Simulation summary

Q: What does r²SCAN give for an H atom (neighbours In at 1.78 Å (which has 3 O); nearest O at 2.73 and 2.77 Å) at an O vacancy with one H 2.6 Å away (charge 0; as H on metal; the missing O was bonded to 4 In; the metals nearest to the vacant site are In at 2.1 Å, In at 2.2 Å, In at 2.6 Å, In at 2.7 Å and Ga at 3.6 Å) in a-InGaZnO₄ (low density, 5.53 g/cc) (remark: not checked against measurements; a learned potential made the glass; this form is never the stable one in HSE06)?
A: The ¹H a_iso is 70.2 MHz, the principal ¹H hyperfine coupling constant of least magnitude is 68.8 MHz, the intermediate-magnitude principal value of the ¹H hyperfine tensor is 69.7 MHz and the ¹H hyperfine interaction along the principal axis of strongest coupling is 72.1 MHz.